Ba$_2$ZrNbO$_6$ in Fm$\bar{3}$m, #225, substitutional Fe on the Nb site, 1 out of 4 by LDA (remark: doubtful) => DOS near E$_F$ (about ±0.4 eV) 0.195 states/eV per atom
PdAu in R-3m, Pt substituting for Au, under +0.8% of biaxial strain in the (0001) plane ({111} on the underlying cubic axes), 1 in 16 by rSCAN (remark: doubtful) => DOS near E$_F$ (about ±0.4 eV) 0.676 states/eV per atom
TiVO$_4$ in P$\bar{4}$2$_1$m, #113 by PBEsol => DOS near E$_F$ (about ±0.4 eV) 0.393 states/eV per atom, spin polarization near the Fermi level 80.71 %, modulus of rigidity (Hill average) 103.9 GPa, Hill Young's modulus E$_H$ 271.6 GPa, second-order elastic constant C$_{11}$ 296.8 GPa, second-order elastic constant C$_{12}$ 213.2 GPa
LiCaSn in P$\bar{6}$m2, #187 by r2SCAN+rVV10 => DOS near E$_F$ (about ±0.4 eV) 0.427 states/eV per atom
beta-Nb$_2$N in P$\bar{3}$1m, #162, neutral interstitial Nb, 27-atom simulation cell by PBEsol => DOS near E$_F$ (about ±0.4 eV) 0.500 states/eV per atom
RuCuAl$_3$ in I4mm, #107 by optB88-vdW (remark: doubtful) => DOS near E$_F$ (about ±0.4 eV) 0.290 states/eV per atom
LaNi$_2$P$_2$ in I4/mmm, #139, substitutional Zn on the Ni site, 1 out of 10 by revPBE => DOS near E$_F$ (about ±0.4 eV) 0.593 states/eV per atom
HfTaN$_2$ in Amm2, #38 by r2SCAN => DOS near E$_F$ (about ±0.4 eV) 0.312 states/eV per atom
TaNbC$_2$ in R$\bar{3}$m, #166 by PW91 => DOS near E$_F$ (about ±0.4 eV) 0.334 states/eV per atom
Co$_3$Ni$_2$Si$_{10}$ in P$\bar{1}$, #2, substitutional Au on the Ni site, 1 out of 4 by PBEsol => DOS near E$_F$ (about ±0.4 eV) 0.215 states/eV per atom
WC-type NbN in P$\bar{6}$m2, #187, substitutional S on the N site, doped with 12.5% sulfur by PBEsol => DOS near E$_F$ (about ±0.4 eV) 0.170 states/eV per atom
Mo2CuAl5 in P4/mmm by LAK => DOS near E$_F$ (about ±0.4 eV) 0.105 states/eV per atom
MgAl$_2$ in Cmmm, #65, neutral Al vacancy (site 2 of 3), 36-atom simulation cell by PBE => DOS near E$_F$ (about ±0.4 eV) 0.422 states/eV per atom
TiNbCo4 in F-43m, neutral Co-on-Ti antisite, 24-atom cell by LDA => DOS near E$_F$ (about ±0.4 eV) 1.422 states/eV per atom
AgPb in Pm-3m by PBE => DOS near E$_F$ (about ±0.4 eV) 0.352 states/eV per atom, mixing enthalpy (reference states: Pb and Ag, both in space group Im$\bar{3}$m) 59.78 meV atom⁻¹
pyrite-type IrO$_2$ by r2SCAN => DOS near E$_F$ (about ±0.4 eV) 0.620 states/eV per atom